[HSE06] beta-Ga2O3 [C2/m, No. 12], Zr–vacancy defect pair (Zr_Ga–V_Ga), Ga sites: CN = 4 to O, d_avg = 1.84 Å, and CN = 4 to O, d_avg = 1.84 Å, M = 2 μB (q = +2), 1 μB (q = +1) (remark: the same atoms are lower as another defect; one charge is never the lowest (negative U); the pair isn't bound at some charges; the carrier changes its orbital on the way; one vibration describes it poorly; from an extrapolated curve; such barriers missed their lab check, and real ones can be far lower): ΔEb for electron capture, q = +2 (classical, from potential energy curves along the configuration coordinate) = 0.04 eV
[HISS] zinc-blende GaP [F-43m], Hg on Ga's site, net spin 1 μB at charge 0 and 0 μB at charge -1 (remark: from an extrapolated curve; such barriers missed their lab check, and real ones can be far lower): classical thermal barrier for hole capture from the 1D configuration-coordinate model, starting charge state -1 = 0.03 eV, Marcus activation energy for hole capture by the defect in charge state -1 = 0.01 eV